First-principles data

| Compound | Method | Shortest interatomic distance across the interface [angstrom] | Dipole-induced potential shift at the interface [eV] |
|---|---|---|---|
| P6/mmm NbAu2(10-10)/P-3m1 MgO2H2(0001) stack | r2SCAN+rVV10 | 1.86 | 3.85 |
| I4/mmm WSi2(110)/Fd-3m Ge(111) stack | r2SCAN+rVV10 | 2.43 | -0.671 |